DFT results

We ran DFT-HSE06 on a regular Si–Si bond carrying 2 additional F atoms, near the SiO2/Si-strained Si0.75Ge0.25(001) interface (depth in Si0.75Ge0.25 = 1.5 Å, relative to interface 1) (remark: one site in one model; includes a wider rearrangement of the stack; its depth differs with its charge; not checked against measurements) and found that its passivation reaction energy (negative if exothermic) exchanging atoms with F2 molecules (Fermi level at mid-gap of Si0.75Ge0.25) is -7.36 eV and its passivation reaction energy (negative if exothermic) from 2 HF, releasing H2 (Fermi level at mid-gap of Si0.75Ge0.25) is -1.55 eV.
When a Si dangling bond (backed by two Si and one O) with added F near the interface of HfO2/SiO2 on Si(001) (model 2) (0.6 Å deep in Si, interface 1, top SiO2/Si(001) interface) is calculated with HISS (remark: one site in one model; the site was built around H, so may be tight; a lower structure may be missing; not checked against measurements), the passivation reaction energy (negative if exothermic) exchanging atoms with F2 molecules (Fermi level at mid-gap of Si) is -5.70 eV and the passivation reaction energy (negative if exothermic) from HF, releasing 1/2 H2 (Fermi level at mid-gap of Si) is -2.66 eV.